First-principles data

| compound | symmetry | case | method | remark | result |
|---|---|---|---|---|---|
| 1T-HfS2 | P-3m1 | Bi substitutional on S | HSE06 | a further charge may be stable; a charge may not be stable; not checked against measurements | max. stable charge state q 5 e |
| bare W(110) surface | - | C atom (bonded to 3 H and N; one of 8 alike) of intact adsorbed Ti(NMe2)4, adsorbed at a surface density of 0.88 × 10¹⁴ per cm² | r2SCAN+rVV10 | at best metastable, as a reacted form is lower | length of the shortest carbon–hydrogen bond 1.09 Å; maximum C–H bond length 1.10 Å; C–N bond length 1.45 Å; vertical position with respect to the top non-H surface atom prior to adsorption 5.2 Å |
| gaseous TiCp2Me2 | - | name: bis(cyclopentadienyl)dimethyltitanium | G0W0@ωB97X-D3(BJ)//ωB97X-D3(BJ) | not checked against measurements | binding energy of occupied level 7, counted from the highest, with levels of like energy grouped 13.4 eV; binding energy of occupied level 8, counted from the highest, with levels of like energy grouped 13.7 eV; binding energy of occupied level 9, counted from the highest, with levels of like energy grouped 13.8 eV; binding energy of occupied level 10, counted from the highest, with levels of like energy grouped 13.8 eV; binding energy of occupied level 11, counted from the highest, with levels of like energy grouped 17.6 eV; binding energy of occupied level 12, counted from the highest, with levels of like energy grouped 18.0 eV |
| an intermediate of the gas-phase insertion NbF5 + SiHCl → Nb(SiHClF)F4 | - | singlet, with both the old and the new bonds, off the path | ωB97X-D3(BJ) | - | entropy change from the isolated reactants at 298 K and 1 bar -159.4 J/(mol K); Nb–H bond length (additional bond between the reactants) 1.89 Å; Nb–H Mayer BO (additional inter-reactant bond) 0.55; Hirshfeld partial charge summed over the first reactant's atoms 0.00 e |
| aqueous conversion of [Sr(NO3)(OH)(H2O)6] (distorted dodecahedral, singlet, ligand bound by 1 O) to [Sr(NO3)(OH)(H2O)5] (capped trigonal prismatic, singlet, ligand bound by 1 O) | - | balanced by liquid water; ligand, in any protonation state: nitrate | PBE0-D3(BJ)/SMD//B3LYP-D4 with no outer waters | not checked against measurements | standard ΔG at 25 °C -12.8 kJ/mol |
| WC | P-6m2 | S trapped at a vacancy of C | r2SCAN | not checked against measurements | log₁₀ c_v for 50% S trapping at 100 °C (c_v in vacancies per host atom) -103.1; log₁₀ c_v for 50% S trapping at 400 °C (c_v in vacancies per host atom) -56.9; log₁₀ c_v for 50% S trapping at 800 °C (c_v in vacancies per host atom) -35.4 |
| TaC/ZnO/TaC stack in short circuit ((0001)-oriented wurtzite film, Ta-terminated (111) electrodes) | - | single-domain film of 8 cation layers, rocksalt TaC strained to the film lattice | r2SCAN+rVV10 | not checked against measurements; an interface reacted; carriers spilled into the film in r2SCAN+rVV10, so barriers and fields reflect a pinned band edge, not the interface | polarization along the film normal for the mid-film geometry at zero electric field, with respect to the layered hexagonal structure 88.0 μC/cm² |
| GaN (gallium nitride) | - | pair made of a Be substitutional on Ga and a Sc substitutional on Ga, overall spin moment 1 μB when the defect charge is 0, 0 μB when it is -1 | HSE06 | such values missed their lab check | effective vibrational energy ħΩ of the charge 0 state along the 0/-1 configuration coordinate 34 meV; Franck–Condon relaxation energy in charge state -1 after a vertical transition from charge state 0 1.12 eV; Huang-Rhys parameter for charge state -1, from the relaxed geometry of charge state 0 23; effective vibrational energy ħΩ of the charge -1 state along the 0/-1 configuration coordinate 45 meV; emission FWHM at 0 K for electron capture in charge state 0 0.44 eV |
| entrance-channel complex of the gas-phase Ga(C2H5)3 + CH3SH → Ga(C2H5)2(CH3S) + C2H6 protolysis | - | spin multiplicity 1 | ωB97X-D3(BJ) | - | entropy change from the isolated reactants at 298 K and 1 bar -165.6 J/(mol K); Hirshfeld partial charge summed over the first reactant's atoms -0.25 e |
| the reactant complex of the gas-phase protolysis Cu(P(CH3)3)(acac) + HCOOH → Cu(P(CH3)3)(HCOO) + Hacac | - | singlet; Hacac: acetylacetone (enol), acac: acetylacetonate | PW6B95-D3(BJ)//ωB97X-D3(BJ) | not checked against measurements | enthalpy relative to the separated reactants at 298 K -62.8 kJ/mol |
| INT1 for the aqueous F⁻ cleavage of Si-Si in Si(SiH3)F2-SiH3 (cluster model of silicon) | - | 4 further explicit waters, etchant at 1 mol/L, associative path; at this point: adduct | ωB97M-V/SMD//B3LYP-D4 | - | Wiberg index of the scissile Si–Si bond to the leaving group 0.92; central Si atomic charge (IAO) 1.22 e; intrinsic atomic orbital (IAO) charge of the departing silicon 0.30 e |
| splitting of surface-bound W(CH3)6 into adsorbed W(CH2)(CH3)5 and one hydrogen adatom on the silicon-terminated (112) face of tetragonal WSi2 precovered with 6.4 chlorine atoms per square nanometer | - | A = 1.24 nm² | harmonic transition-state theory on rev-vdW-DF2 | this method missed its lab check on clean surfaces' barriers; the surface itself rearranges; an adsorbed state may be short-lived; only a state on top of the layer, and a chemisorbed one may have been missed; the layer has a lower arrangement that the search missed; the layer rearranges into a higher form than its reference, and a lower one may exist; may include a further rebuilding of the surface; only an estimate, as no saddle converged; may be too fast, as any rise to the separated fragments isn't counted | log10 of the forward rate coefficient in s⁻¹ at 200 °C 1.6; log10 of the forward rate coefficient in s⁻¹ at 300 °C 3.2; log10 of the forward rate coefficient in s⁻¹ at 400 °C 4.4 |
| a parallel bilayer of Bi2Se3 in AbCaB AbCaB stacking | - | sites lettered from the bottom, anions in capitals | HSE06 on r2SCAN+rVV10 geometries | not checked against measurements | E_VBM relative to the top-surface vacuum level, at k = Γ + 0.08(K − Γ) -6.109 eV; VBM weight on layer 1 from the bottom 50 %; VBM weight on layer 2 from the bottom 50 %; E_CBM at Γ w.r.t. the vacuum above the top surface -4.958 eV; layer-projected weight of the conduction band minimum (CBM) on layer 1 from the bottom 50 %; layer-projected weight of the conduction band minimum (CBM) on layer 2 from the bottom 50 % |
| beta-Ga2O3 | C2/m | pair made of a Be substitutional on Ga and a Ti substitutional on Ga, charge +1, spin 1/2, on the Ga site with 4 O at a mean 1.84 Å and the Ga site with 6 O at a mean 2.00 Å, about Cs symmetry, nucleus: Ga with 6 O at 1.94 to 2.10 Å, 4.18 Å from the atom with the most spin, mean of 2 alike | HSE06 | the isotropic part lacks core polarization | ⁶⁹Ga isotropic hyperfine coupling -3.33 MHz; ⁶⁹Ga anisotropic hyperfine parameter b (A∥ = a + 2b) 0.22 MHz |
| Ge | - | pair made of a substitutional P atom and a substitutional P atom, overall spin moment 1 μB when the defect charge is +1, 0 μB when it is 0 | DD-r2SCAN | the pair isn't bound at some charges; such values missed their lab check | Franck–Condon relaxation energy in charge state +1 after a vertical transition from charge state 0 0.16 eV; Huang-Rhys parameter for charge state +1, from the relaxed geometry of charge state 0 11; effective vibrational energy ħΩ of the charge +1 state along the +1/0 configuration coordinate 15 meV; Franck–Condon relaxation energy in charge state 0 after a vertical transition from charge state +1 0.15 eV; Huang-Rhys parameter for charge state 0, from the relaxed geometry of charge state +1 9.9; effective vibrational energy ħΩ of the charge 0 state along the +1/0 configuration coordinate 15 meV |
| reaction Co(iPr-amd)2* → Co(CH3CH(CH3)NC(CH3)NC(CH3)CH3)(iPr-amd)* + H* on Co/Si-terminated CoSi(100) precovered with 5.1 Cl per nm² | - | 1.56 nm² cell, iPr-amd: N,N'-diisopropylacetamidinate | RPBE//rev-vdW-DF2 | may be bound too weakly, as this method favours another spin; it binds differently on the clean surface | coverage-induced shift of the transition-state energy from its clean-surface value, both relative to the gas phase 1.73 eV |